PET-OMat-S (machine-learned potential) run on Co₄YBaP₄(101) slab (P4/mmm), t_film = 3.5 Å finished: E_surf = 1.15 J m⁻²
PBEsol run on WRh3Al2 (P4/mmm) finished: bulk modulus B0 = 247 GPa
LDA run on Ti₂Ge (P6̄2m) finished: calculated bandgap energy = 0.00 eV
r2SCAN run on Ag₃Au₃Mg₂ (Immm) finished: length of lattice vector a = 4.782 angstrom, b-axis length = 4.787 angstrom, c-axis lattice parameter = 12.24 angstrom, density ρ = 11.42 g/cm3, average nearest-neighbor distance = 2.797 angstrom, minimum nearest-neighbour distance = 2.767 angstrom
PBEsol run on CsAuSe3 (C2/c), (001) surface, 10.6 Å film finished: E_surf = 0.13 J m⁻²
r2SCAN run on CoPtNi2 (P4mm), (110) surface, 3.7 Å film (remark: doubtful: it includes the strain energy of another functional's geometry) finished: E_surf = 2.24 J m⁻²
r2SCAN run on PdCrAs(001) slab (Pnma), t_film = 11.3 Å finished: net magnetic moment μ = 1.09 Bohr magnetons per atom
SOGGA run on GaCrSe₃ (Cmc2₁), sheet, layer number N = 1 finished: electron affinity (EA) = 4.82 eV